Calculations on a platinum interstitial defect in cubic boron phosphide with r2SCAN yield a Bader charge of the Pt atom in charge state +2 of -0.56 e, a Bader charge of the Pt atom in charge state +1 of -0.53 e and a Bader charge of the Pt atom in charge state 0 of -0.60 e.